DFT results

formula; symmetry; case; functional; remark; result
MnSrSbF; P4/nmm, No. 129; -; r²SCAN; -; "D_calc 5.32 g/cc; energy relative to competing phases -44 meV atom⁻¹; atomisation energy per atom 4.17 eV atom⁻¹"
Al2Ge2O7; C2/c; -; r2SCAN+rVV10; -; incompressibility 121 GPa
Al2Mg3Se6; R-3m, No. 166; temperature: 300, grain: 1; Boltzmann equation in the hybrid HSE06+D3; relaxed again to a volume 8% smaller than its try's; "orientationally averaged κph at T = 300 K from the BTE with HSE06 force constants 6.00 W/m-K; average phonon linewidth-to-frequency ratio at 300 K from the Boltzmann transport equation with HSE06 1.68 %; κC/(κP + κC) at 300 K (phonon BTE, HSE06) 3.00 %; direction-averaged κL for 1 nm grains at 300 K from the HSE06 phonon BTE 0.609 W/m-K"
UNi4P2; P42/mnm; -; r²SCAN; -; computed VBM–CBM gap 0.00 eV